When Y6Si3TeS2 (C2/m) is calculated with rSCAN (remark: doubtful: it includes the strain energy of another functional's geometry), the energy of mixing from Y2SiTe and Y2SiS in the P4/mmm structure is 9.361 meV/atom.
When Y6Si3Te2S (C2/m) is calculated with optB88-vdW (remark: doubtful: it includes the strain energy of another functional's geometry), the energy of mixing from Y2SiTe and Y2SiS in the P4/mmm structure is 4.410 meV/atom.